Computed values

We ran MACE-MPA-0 (machine-learned potential) on ordered CuS$_{0.25}$Se$_{0.25}$Te$_{0.5}$ (space group P3m1) (+2% biaxial strain in the (10-10) plane) (remark: without LO-TO splitting) and found that its top zone-centre optical mode is 247 1/cm. We ran DFT-PBEsol on NiAuPb$_{2}$ (space group P$\bar{3}$m1) (remark: without LO-TO splitting) and found that its top zone-centre optical mode is 200 1/cm. We ran hybrid DFT (HSE06) on Ta$_{2}$PtAl$_{3}$ (space group P6$_{3}$/mmc) (remark: without LO-TO splitting) and found that its top zone-centre optical mode is 538 1/cm. We ran DFT (r2SCAN) on BaPb$_{3}$O$_{4}$ (space group I4mm) (-0.75% uniaxial strain along [100]) (remark: without LO-TO splitting) and found that its top zone-centre optical mode is 472 1/cm. We ran DFT (r2SCAN) on Pt$_{6}$AuAs (space group Fm$\bar{3}$m) (on the lattice of Pt6AuSb) (remark: without LO-TO splitting) and found that its top zone-centre optical mode is 173 1/cm. We ran rVV10 on AlSCl (space group P21/m) (remark: without LO-TO splitting) and found that its top zone-centre optical mode is 567 1/cm. We ran DFT (r2SCAN) on MgCuAl (space group Imma) (remark: without LO-TO splitting) and found that its top zone-centre optical mode is 445 1/cm. We ran PET-OMAD-S (machine-learned potential) on BaMgPd$_{2}$Cd$_{2}$ (space group P$\bar{3}$m1) (on the lattice of BaMgPd2Zn2) (remark: without LO-TO splitting) and found that its top zone-centre optical mode is 255 1/cm.